DFT results

Formula, Case, Theory, Remark, Result
amorphous 2:1:2 indium-gallium-zinc oxide, "Ga atom (bonded to 4 O; to 5 O without the defect; 2.37 Å from the defect) at an O vacancy holding two H (charge +2; as one H on metal and a hydroxyl; the missing O was bonded to 2 In, 1 Ga and 1 Zn; nearest metals Zn at 1.9 Å, In at 2.2 Å, Ga at 2.4 Å, In at 2.6 Å and Zn at 3.2 Å)", DFT (r2SCAN), such values missed their lab check; a learned potential made the glass, C_Q(⁷¹Ga) -24.9 MHz; asymmetry parameter of the nuclear quadrupole interaction 0.79
amorphous InGaZnO4 of low density (5.24 g/cm³), "Ga atom (bonded to 4 O; 3.78 Å from the defect) at an O vacancy holding one H (charge -1; as H on metal; the missing O was bonded to 1 In and 2 Zn; nearest metals In at 1.7 Å, Zn at 1.8 Å, Zn at 1.9 Å, Zn at 2.5 Å and Zn at 3.2 Å)", DFT (r2SCAN), "such values missed their lab check; a learned potential made the glass; metals trap two of the electrons, and in HSE06 such forms are almost never as stable as charge +1", C_Q(⁷¹Ga) 14.2 MHz; asymmetry parameter of the nuclear quadrupole interaction 0.68
amorphous Ga2O3, "Ga atom (bonded to 5 O; 2.88 Å from the defect) at an O vacancy holding one H (charge +1; as H on metal; the missing O was bonded to 3 Ga; nearest metals Ga at 1.8 Å, Ga at 2.0 Å, Ga at 2.9 Å, Ga at 3.0 Å and Ga at 3.4 Å)", DFT (r2SCAN), such values missed their lab check; a learned potential made the glass, C_Q(⁷¹Ga) 13.8 MHz; asymmetry parameter of the nuclear quadrupole interaction 0.78
amorphous 2:1:1 indium-gallium-zinc oxide, "Ga atom (bonded to 5 O; to 4 O without the defect; 2.38 Å from the defect) at interstitial H (charge -1; as a hydroxyl; nearest metals Ga at 2.4 Å, In at 2.7 Å, In at 2.9 Å, Zn at 2.9 Å and In at 3.1 Å)", LAK on r2SCAN geometries, "such values missed their lab check; a learned potential made the glass; the structure isn't a minimum in HSE06; it may ionize in a larger cell; metals trap two of the electrons, and in HSE06 such forms are almost never as stable as charge +1; includes a lasting rearrangement of the glass", C_Q(⁷¹Ga) -16.9 MHz
amorphous In-Ga oxide (In:Ga = 1:2), "Ga atom (bonded to 5 O; 3.48 Å from the defect) at an O vacancy holding two H (charge +2; as one H on metal and a hydroxyl; the missing O was bonded to 1 In and 2 Ga; nearest metals Ga at 1.8 Å, In at 2.1 Å, Ga at 2.2 Å, In at 3.3 Å and Ga at 3.6 Å)", LAK on r2SCAN geometries, such values missed their lab check; a learned potential made the glass; the structure isn't a minimum in HSE06, C_Q(⁷¹Ga) -10.5 MHz
amorphous 1:2:1 indium-gallium-zinc oxide, "Ga atom (bonded to 4 O; 2.82 Å from the defect) at interstitial H (charge -1; as H on metal; nearest metals Zn at 1.7 Å, Ga at 1.9 Å, Ga at 2.5 Å, Ga at 2.8 Å and Zn at 3.1 Å)", LAK on r2SCAN geometries, "such values missed their lab check; a learned potential made the glass; usually not the lowest form at this charge; includes a lasting rearrangement of the glass; the sign means little, as η is near 1", C_Q(⁷¹Ga) 13.2 MHz
amorphous In-Ga-Zn oxide (In:Ga:Zn = 1:3:2), "Ga atom (bonded to 4 O at 1.80 to 2.01 Å), defect-free, quenched sample 4", r2SCAN with semicore states, such values missed their lab check; a learned potential made the glass, C_Q(⁷¹Ga) 32.1 MHz
amorphous In-Ga-Zn oxide (In:Ga:Zn = 2:3:1), "Ga atom (neighbours O at 1.78, 1.94 and 1.95 Å; H at 1.54 Å; nearest metal Ga at 3.08 Å; 1.54 Å from the defect) at interstitial H (charge -1; as H on metal; nearest metals Ga at 1.5 Å, Ga at 1.9 Å, Ga at 3.1 Å, Ga at 3.6 Å and In at 3.8 Å)", DFT (r2SCAN), such values missed their lab check; a learned potential made the glass; usually not the lowest form at this charge; includes a lasting rearrangement of the glass, C_Q(⁷¹Ga) -26.1 MHz; asymmetry parameter of the nuclear quadrupole interaction 0.88
amorphous 1:4:1 indium-gallium-zinc oxide, "Ga atom (neighbours O at 1.86, 1.90, 1.94 and 2.10 Å; H at 1.67 Å; nearest metal Ga at 2.99 Å; 1.67 Å from the defect) at an O vacancy holding two H (charge +2; as one H on metal and a hydroxyl; the missing O was bonded to 1 In and 2 Ga; nearest metals Ga at 1.6 Å, Ga at 2.0 Å, In at 2.6 Å, Ga at 3.2 Å and Ga at 3.3 Å)", DFT (r2SCAN), such values missed their lab check; a learned potential made the glass, C_Q(⁷¹Ga) -16.0 MHz; asymmetry parameter of the nuclear quadrupole interaction 0.40
amorphous 1:3:6 indium-gallium-zinc oxide, "Ga atom (bonded to 4 O; 2.25 Å from the defect) at interstitial H (charge -1; as H on metal; nearest metals Ga at 1.6 Å, Ga at 2.3 Å, Zn at 2.6 Å, Zn at 3.1 Å and Zn at 3.3 Å)", LAK on r2SCAN geometries, such values missed their lab check; a learned potential made the glass; usually not the lowest form at this charge, C_Q(⁷¹Ga) -21.6 MHz
Ga-Zn-O in the amorphous phase (Ga:Zn at. ratio 1:1), "Ga atom (bonded to 5 O; 3.78 Å from the defect) at an O vacancy (charge +2; the missing O was bonded to 1 Ga and 3 Zn; nearest metals Ga at 2.5 Å, Zn at 2.6 Å, Zn at 2.7 Å, Zn at 2.8 Å and Ga at 3.6 Å)", DFT (r2SCAN), such values missed their lab check; a learned potential made the glass; includes a lasting rearrangement of the glass, C_Q(⁷¹Ga) 13.1 MHz; asymmetry parameter of the nuclear quadrupole interaction 0.53
amorphous In-Ga-Zn oxide (In:Ga:Zn = 4:2:3), "Ga atom (bonded to 4 O and 1 H; to 4 O without the defect; 2.06 Å from the defect) at interstitial H (charge -1; as H on metal; nearest metals In at 1.9 Å, Ga at 2.0 Å, Ga at 2.1 Å, Ga at 2.8 Å and Zn at 3.4 Å)", LAK on r2SCAN geometries, such values missed their lab check; a learned potential made the glass; usually not the lowest form at this charge, C_Q(⁷¹Ga) 19.6 MHz
Ga-Zn-O in the amorphous phase (Ga:Zn at. ratio 2:1), "Ga atom (neighbours O at 1.86, 1.88, 1.95 and 2.02 Å; H at 1.74 Å; nearest metal Ga at 2.86 Å; 1.63 Å from the defect) at an O vacancy holding two H (charge +2; as one H on metal and a hydroxyl; the missing O was bonded to 3 Ga; nearest metals Ga at 1.6 Å, Ga at 2.0 Å, Ga at 2.7 Å, Ga at 3.4 Å and Ga at 3.4 Å)", LAK on r2SCAN geometries, such values missed their lab check; a learned potential made the glass; includes a lasting rearrangement of the glass, C_Q(⁷¹Ga) 24.1 MHz; asymmetry parameter of the nuclear quadrupole interaction 0.29
In-Ga-O in the amorphous phase (In:Ga at. ratio 1:1), "Ga atom (bonded to 4 O; 3.64 Å from the defect) at an O vacancy holding one H (charge +1; as H on metal; the missing O was bonded to 1 In and 2 Ga; nearest metals Ga at 1.7 Å, In at 2.2 Å, Ga at 2.8 Å, In at 3.4 Å and Ga at 3.6 Å)", LAK on r2SCAN geometries, "such values missed their lab check; a learned potential made the glass; includes a lasting rearrangement of the glass; the sign means little, as η is near 1", C_Q(⁷¹Ga) 22.2 MHz
amorphous In-Ga-Zn oxide (In:Ga:Zn = 1:1:2), "Ga atom (bonded to 4 O; 3.59 Å from the defect) at an O vacancy holding one H (charge +1; as H on metal; the missing O was bonded to 2 In and 2 Zn; nearest metals Zn at 1.9 Å, In at 2.1 Å, In at 2.5 Å, Zn at 3.0 Å and Ga at 3.4 Å)", DFT (r2SCAN), such values missed their lab check; a learned potential made the glass, C_Q(⁷¹Ga) -10.5 MHz; asymmetry parameter of the nuclear quadrupole interaction 0.34
amorphous In-Ga oxide (In:Ga = 1:5), "Ga atom (neighbours O at 1.80, 1.83, 1.93 and 1.96 Å; nearest metal Ga at 2.91 Å; 2.04 Å from the defect) at an O vacancy (charge +2; the missing O was bonded to 3 Ga; nearest metals Ga at 2.0 Å, Ga at 2.2 Å, Ga at 2.3 Å, Ga at 3.2 Å and Ga at 3.9 Å)", DFT (r2SCAN), such values missed their lab check; a learned potential made the glass, C_Q(⁷¹Ga) 34.6 MHz; asymmetry parameter of the nuclear quadrupole interaction 0.73